Simulation summary

Calculations on an O atom (bonded to 2 In and 1 Ga; 3.05 Å from the defect) at interstitial H (charge -1; as H on metal; nearest metals In at 1.9 Å, In at 2.0 Å, Ga at 2.6 Å, Ga at 3.1 Å and In at 3.1 Å) in In-Ga-Zn oxide (amorphous, 2:2:1 metal atomic ratio) with HSE06 on r2SCAN geometries (remark: such values missed their lab check; a learned potential made the glass; usually not the lowest form at this charge) yield a C_Q(¹⁷O) of 5.77 MHz. Calculations on the H_i-C_O complex in ordered Hf0.5Zr0.5O2 in Pc (alloy with ordered site occupancies, energetically preferred defect structure taken separately for each charge) with HSE06 (remark: its two charges lie on unlike sites or axes; not checked against measurements) yield a (−1/+1) defect level above the top of the valence band of 2.94 eV, a dε(+1/-1)/dP, referenced to the VBM of 2 meV/GPa and a pressure coefficient of EC − ε(+1/-1) of 9 meV/GPa. Calculations on gaseous AlH2Br⁻ (doublet, anion of: bromodihydridoaluminium) with ωB97X-D3(BJ) yield a Hirshfeld partial charge on aluminum of -0.11 e, a Hirshfeld (stockholder) charge of each H atom of -0.23 e, a Hirshfeld partial charge on bromine of -0.42 e, a Hirshfeld atomic spin population of aluminum of 0.82, a Hirshfeld spin population per H atom of 0.06 and a Hirshfeld atomic spin population of bromine of 0.07. With HSE06, we obtain for (Co_WV_S) pair in suspended monolayer 2H-WS2 a charge state with the lowest formation energy at midgap EF of 0.00 e, a maximum stable defect charge q_max of 1 e and a minimum stable charge state of -1 e. Calculations on Mo in Im-3m (under uniaxial tension along [111], all other stress components relaxed) with r2SCAN (remark: past the first instability in r2SCAN) yield a strain perpendicular to both the pulling direction and [1-10] at 22.5% axial extension of -5.9 %, a strain perpendicular to both the pulling direction and [1-10] at 25% axial extension of -6.6 % and a strain perpendicular to both the pulling direction and [1-10] at 27.5% axial extension of -7.2 %. With HSE06-D3//r2SCAN+rVV10, we obtain for HfCp2Me2 adsorbed on β-Si3N4(0001) with 6.0 F and 6.0 NH per nm² (molecular adsorbate, areal density 0.67 nm⁻²) (remark: not checked against measurements; at best metastable, as a reacted form is lower in r2SCAN+rVV10) an electronic adsorption energy ΔE_ads, exothermic negative of -0.67 eV. With transition-state theory on optB88-vdW//r2SCAN+rVV10, we obtain for the reaction HfCpCl3 → Hf(C5H5)Cl2* + Cl* (HfCpCl3 = trichloro(cyclopentadienyl)hafnium) at a full inhibitor layer of acetic acid (bound by AcOH → C2H3O2* + ½ H2; 7.6 per nm²) on clean (0001) facet of Ru (at a gas pressure of 10 Pa, in a 1.57 nm² simulation cell) (remark: not checked against measurements; from a constrained structure, not a true saddle; the inhibitors move aside, over an unknown barrier; with estimated vibrations) a log10 of the rate constant from the adsorbed state in s⁻¹ at 250 °C of -40.1. Calculations on the O atom (of those within 4 Å) whose 1s level changes most at an O vacancy holding one H (charge +1) in amorphous InGaZnO4 (cooled at 3 K/ps) with HSE06 ΔSCF on r2SCAN geometries (remark: not checked against measurements; a learned potential made the glass; some sites include a lasting rearrangement of the glass) yield a site-to-site variation (1σ) in the O 1s core-level shift across 21 sites of 0.50 eV. With PBEsol, we obtain for the band of the twist of SiH2 bonded to Cl and Ge (one mode per cell) at the reacting site after the step SiH2Cl2(g) → SiH2Cl* + Cl* (at neighbouring atoms of two dimers in one row (bare Ge and bare Ge)) on otherwise H-covered Si(001)-2×1 (2.4 nm² cell) (remark: not checked against measurements; the product may have lower forms) a surface-normal component of the infrared intensity per cell of 2.5 km/mol. Calculations on SiMe3(OEt) adsorbed on Si0.5Ge0.5(100)-(2×1), with one H on each dimer atom (molecular adsorbate, areal density 0.82 nm⁻²) with r2SCAN+rVV10 (remark: one random arrangement of the alloy) yield a net QTAIM charge of the adsorbate of -0.02 e and a shift in the local vacuum level above the surface upon adsorption of -0.15 eV. Calculations on monoclinic CoGe in C2/m (r2SCAN structure, axes b < c < a) with HSE06 + Boltzmann transport with a constant relaxation time (remark: the same calculation in r2SCAN missed its lab check on Hall coefficients for a constant mean free path; so anisotropic that a polycrystal's value can lie far from the mean) yield a low-field ordinary Hall constant at 295 K, averaged over field directions (positive if hole-like) of 0.014 ×10⁻¹⁰ m³/C. With HSE06, we obtain for an N vacancy in the near-interface region of Si3N4 on polar-face Al0.25Ga0.75N (1.2 Å into the amorphous Si3N4 from interface 1, the metal face, (0001), of Al0.25Ga0.75N against Si3N4, at a site bonded to 1 Ga + 2 Si) (remark: one site in one model) a net magnetic moment (spin only) in charge state -1 of 0.00 Bohr magnetons and a R_min(Si-Si) across the vacancy (charge -1) of 2.33 angstrom. Calculations on the Si–N bond-breaking reaction between H3PO4 and Si(OH)3-NH2 (silicon nitride in the cluster approximation) under aqueous conditions (1 further explicit water, etchant at 1 mol/L, associative path) with PBE0-D3(BJ)/SMD//B3LYP-D4 (remark: this method missed its lab check; the change with temperature is unreliable; ωB97M-V's Si-N barriers are far below those from measured etch rates) yield a log10 of the Eyring rate constant per bond (s⁻¹) at 80 °C and 1 M etchant of 9.2 and a log10 of the Eyring rate constant per bond (s⁻¹) at 160 °C and 1 M etchant of 10.1. With PBEsol on r2SCAN+rVV10 geometries, we obtain for Zr in place of Hf at the 180° domain wall on (010) in polar orthorhombic (Pca21) HfO2 (with the tetragonal pattern reversed and the polar layers in register, which is locally Pbca, charge 0, defect at (0, 0, 0) of the non-polar parent's cell, one defect per 53 Å² of wall, wall moving with oxygen staying in its cation tetrahedron) (remark: not checked against measurements) an Ea for the wall step through the defect, easier direction of 1.913 eV, an activation energy of the single wall step that crosses the defect, taken in the harder direction of 1.918 eV, a maximum cumulative energy rise as the domain wall passes the defect, easier direction of 1.937 eV, an Ea for domain-wall motion past the defect (overall, hard direction) of 1.937 eV and a barrier to domain-wall motion in the defect-free reference, same wall area of 1.937 eV. With r2SCAN+rVV10 on rev-vdW-DF2 geometries, we obtain for an ordered monolayer of the carboxylic acid C12H22O2 (R-COOH → RCOO* + ½ H2, R = undec-10-enyl) on clean Cu(111) single-crystal surface (Γ = 4.55 molecules nm⁻², 1/cell) (remark: this kind of calculation missed its lab check; such changes were mostly too negative) a work function shift relative to the uncoated surface of -0.76 eV. With rev-vdW-DF2, we obtain for OH* on the Si-terminated RhSi(011) surface (MnP structure type, axes b < a < c) a shortest O-Si distance (adsorbate O, surface Si) of 1.66 angstrom and an O–H bond length in the adsorbate of 0.97 angstrom. Calculations on the gas-phase reaction NbF4 → NbF3 + F with a collision-limit estimate on r2SCAN-D4//PBE0-D3(BJ) with Lindemann falloff (remark: not checked against measurements; a ground state's spin is unsure) yield a log10(k_max / s⁻¹) at 300 °C in 100 Pa N2, with k_max an upper bound on the rate constant of -34.4. With HISS, we obtain for the Ta_Hf defect in ferroelectric orthorhombic HfO2 (spin-polarized, total moment 0 μB at charge state -3 and 1 μB at charge state -4) (remark: such values missed their lab check) an emission linewidth at 0 K for hole capture by the -4 charge state of 0.40 eV. With PBE0-D3(BJ)//ωB97X-D3(BJ), we obtain for the Ti(OH)3 + F channel of gas-phase TiF(OH)3 dissociation (remark: not checked against measurements) a bond dissociation energy (BDE) at 0 K of 5.68 eV. With transition-state theory on HSE06-D3(BJ)//r2SCAN+rVV10, we obtain for the reaction acetone → C3H5O* + H* (as an enolate) on amorphous Al2O3 with 7.2 OH per nm² (1.11 nm² cell, gas at 10 Pa) (remark: r2SCAN+rVV10 missed its lab check on sticking probabilities; a lower path may exist; includes a surface proton's move; one patch of a glass that a learned potential made; other bonds change too; the slab has a lower form; with estimated vibrations) a log10 of the rate constant from the adsorbed state in s⁻¹ at 250 °C of 2.5. Calculations on Mg3Ir in P6_3/mmc (structure optimized with r2SCAN) with HSE06 yield a Sharvin conductance per unit area through the (0001) plane of 0.499 ×10¹⁵ S/m², a Sharvin conductance per unit area through the (10-10) plane of 0.458 ×10¹⁵ S/m², a Sharvin conductance per unit area through the (11-20) plane of 0.458 ×10¹⁵ S/m² and a Sharvin conductance per unit area through the (10-11) plane of 0.506 ×10¹⁵ S/m². Calculations on Ta-capped fcc Ir(111) (thin cap, melt-quenched) (26×10¹⁴ atoms/cm² in the layer, 2-sample average, 102 Å² lateral cell) with PBEsol + SOC + Boltzmann transport (remark: the same calculation in r2SCAN missed its lab check; a learned potential made the layer; so thin a layer can crystallize, which makes the result depend on the cell) yield a drift-momentum loss fraction 1 − p on electron scattering (specular = 0) of 0.746 and a Δρ·d per surface, thick-film limit of 4.65 μΩ cm nm. Calculations on the reaction BH2(NH2)(g) + e⁻ → BH(NH2)⁻(g) + H(g) with CCSD(T)//ωB97X-D3(BJ) (remark: not checked against measurements) yield a thermodynamic energy threshold E_thr at 0 K of 4.60 eV. Calculations on HCHO adsorbed on Si-terminated ZrSi2(021) (axes c < a < b) with r2SCAN+rVV10//rev-vdW-DF2 (remark: the same calculation in rev-vdW-DF2 missed its lab check) yield an adsorbate binding energy (negative = attractive) of -2.05 eV and a reaction energy to form it from the gases CH4, H2O and H2 of 0.56 eV.